1. alpha-GeSe (space group Pnma, No. 62), -0.75% [001] uniaxial strain: r²SCAN+rVV10 (remark: doubtful) directionally averaged hole effective mass (harmonic mean) 1.202 mₑ
2. calcite CaCO3 (space group R-3c, No. 167): DFT (PBEsol) directionally averaged hole effective mass (harmonic mean) 2.457 mₑ
3. Ga3InSe3S (space group P3m1, No. 156), at p = 3 GPa: GLLB-SC directionally averaged hole effective mass (harmonic mean) 0.270 mₑ
4. ScSbSe3, sheet: WC directionally averaged hole effective mass (harmonic mean) 0.377 mₑ
5. cubic Sb2O3, +0.5% biaxial strain parallel to (001): DFT-LDA (remark: doubtful) directionally averaged hole effective mass (harmonic mean) 1.818 mₑ
6. Pb2BiNaO6 (space group P4mm, No. 99), keeping the NaBiZr2O6 lattice: r2SCAN meta-GGA (remark: doubtful) directionally averaged hole effective mass (harmonic mean) 4.570 mₑ
7. AlYO3 (space group Imma, No. 74), -1.5% [100] uniaxial strain: GLLB-SC (remark: doubtful) directionally averaged hole effective mass (harmonic mean) 1.054 mₑ
8. SnTiBa2O6 (space group P4/mmm, No. 123): optB88-vdW directionally averaged hole effective mass (harmonic mean) 1.168 mₑ
9. Sc2GeSnO6 (space group R3): r2SCAN meta-GGA directionally averaged hole effective mass (harmonic mean) 2.257 mₑ
10. As4P3Cl3 (space group Pc, No. 7): PBE+D3 directionally averaged hole effective mass (harmonic mean) 1.258 mₑ
11. GaIn3Se3S (space group P3m1, No. 156), -0.8% biaxial strain parallel to (0001): PBE+D3(BJ) directionally averaged hole effective mass (harmonic mean) 0.188 mₑ, energy relative to the unstrained structure 1.178 meV atom⁻¹, mean in-plane stress (negative in compression) -0.727 GPa
12. Li2K2TeSe3 (space group P3m1, No. 156), at p = 0.5 GPa: GLLB-SC directionally averaged hole effective mass (harmonic mean) 0.992 mₑ
13. Sn2HfSiO8 (space group P3m1, No. 156): r2SCAN meta-GGA directionally averaged hole effective mass (harmonic mean) 3.166 mₑ
14. AlSb (space group F-43m), +2.4% biaxial strain in the (111) plane: PBE+D3(BJ) directionally averaged hole effective mass (harmonic mean) 0.165 mₑ, energy relative to the unstrained structure 12.21 meV atom⁻¹, mean in-plane stress (negative in compression) 2.655 GPa; vs experiment: unstrained AlSb (F-43m): hole mass 0.4 m_e
15. InSc3YN5 (space group Cm, No. 8), +3.6% [010] uniaxial strain: DFT-LDA directionally averaged hole effective mass (harmonic mean) 0.548 mₑ, uniaxial stress σ (positive in tension) 11.78 GPa
16. SnHfGeSi3N8 (space group Pm, No. 6): LAK (remark: doubtful) directionally averaged hole effective mass (harmonic mean) 1.671 mₑ
17. Ca2HfSnO6 (space group P4/mmm): DFT (PBEsol) (remark: doubtful) directionally averaged hole effective mass (harmonic mean) 1.323 mₑ
18. brannerite-type V2CdO6 (space group C2/m, No. 12), +3% biaxial strain parallel to (010): AM05 directionally averaged hole effective mass (harmonic mean) 1.275 mₑ, energy relative to the unstrained structure 7.307 meV atom⁻¹, mean in-plane stress (negative in compression) 2.822 GPa
19. MgO (space group P4/mmm): r²SCAN+rVV10 directionally averaged hole effective mass (harmonic mean) 2.467 mₑ
20. NbTaO5 (space group Cm, No. 8), -2.25% biaxial strain parallel to (001): r2SCAN meta-GGA directionally averaged hole effective mass (harmonic mean) 1.315 mₑ, mean in-plane stress (negative in compression) -3.828 GPa
21. ZrHfO4 (space group Pc, No. 7), +2.4% strain along the [010] axis, no transverse cell relaxation: DFT (PBE) directionally averaged hole effective mass (harmonic mean) 2.117 mₑ, energy relative to the unstrained structure 5.148 meV atom⁻¹, uniaxial stress σ (positive in tension) 5.901 GPa
22. Sc4PbSrO8 (space group Amm2, No. 38): DFT (PBE) directionally averaged hole effective mass (harmonic mean) 1.735 mₑ
23. Ti3ZrO8 (space group P1, No. 1), -0.5% biaxial strain parallel to (001): GFN1-xTB (tight binding) (remark: doubtful: it relaxed to a cell whose proportions differ from the given one's by over 8%) directionally averaged hole effective mass (harmonic mean) 1.389 mₑ, energy relative to the unstrained structure 0.117 meV atom⁻¹, mean in-plane stress (negative in compression) -0.271 GPa
24. NbScSr2O6 (space group P4/mmm, No. 123): DFT (PBE) (remark: doubtful) directionally averaged hole effective mass (harmonic mean) 1.481 mₑ
25. Ti2PbSrO6 (space group Pmm2, No. 25), sheared by +3% between the [001] and [100] axes: DFT (PBEsol) (remark: doubtful: two programs disagree under PBEsol) directionally averaged hole effective mass (harmonic mean) 0.958 mₑ
26. ScTaO4 (space group Pc), at 3 GPa: TPSS (remark: doubtful) directionally averaged hole effective mass (harmonic mean) 4.456 mₑ
27. MoW2S6, nanosheet, uniaxial strain of +4.8% parallel to the shortest primitive vector, no Poisson relaxation: GFN1-xTB (tight binding) directionally averaged hole effective mass (harmonic mean) 0.926 mₑ, energy relative to the unstrained structure 20.38 meV atom⁻¹, uniaxial stress (tension positive) 4.254 N/m
28. HfGeO4 (space group Cmmm, No. 65): r2SCAN meta-GGA directionally averaged hole effective mass (harmonic mean) 1.683 mₑ
29. Al2GaInO6 (space group R3, No. 146), -3% [11-20] uniaxial strain: DFT (PBE) directionally averaged hole effective mass (harmonic mean) 2.598 mₑ, energy relative to the unstrained structure 8.429 meV atom⁻¹, uniaxial stress σ (positive in tension) -8.694 GPa
30. h-BN, sheared by +3.6% between the [1-100] and [11-20] axes: rev-vdW-DF2 (remark: doubtful) directionally averaged hole effective mass (harmonic mean) 0.986 mₑ
31. CdPb3SSe3 (space group R3m, No. 160), -1% biaxial strain parallel to (0001): DFT (PBEsol) directionally averaged hole effective mass (harmonic mean) 0.206 mₑ, energy relative to the unstrained structure 1.386 meV atom⁻¹, mean in-plane stress (negative in compression) -0.816 GPa
32. AlScIn2O6 (space group I4/m, No. 87), at p = 4 GPa: DFT (PBEsol) (remark: doubtful) directionally averaged hole effective mass (harmonic mean) 1.004 mₑ